First-principles data

We ran r2SCAN+rVV10 on amorphous Zr78Al14Mg8 oxide (remark: a learned potential made the glass) and found that its density (d) is 5.030 g cm⁻³, its Young's modulus of elasticity is 133 GPa, its average cation coordination number is 6.05, its avg. bond length is 2.086 Å and its formation energy per atom is -3.56 eV atom⁻¹.
We ran r2SCAN+rVV10 on amorphous In52Ge27W13Ga8 oxide (remark: a learned potential made the glass) and found that its density (d) is 6.068 g cm⁻³, its Young's modulus of elasticity is 85.2 GPa, its average cation coordination number is 5.19, its avg. bond length is 2.009 Å and its formation energy per atom is -1.88 eV atom⁻¹.
We ran r2SCAN+rVV10 on Al0.51Y0.28Si0.21O1.6 glass (remark: a learned potential made the glass) and found that its density (d) is 3.634 g cm⁻³, its Young's modulus of elasticity is 113 GPa, its average cation coordination number is 4.90, its avg. bond length is 1.952 Å and its formation energy per atom is -3.37 eV atom⁻¹.
We ran r2SCAN+rVV10 on Ta0.49Al0.36Ge0.15O2.06 glass (remark: a learned potential made the glass) and found that its density (d) is 5.864 g cm⁻³, its Young's modulus of elasticity is 98.1 GPa, its average cation coordination number is 5.00, its avg. bond length is 1.886 Å and its formation energy per atom is -2.87 eV atom⁻¹.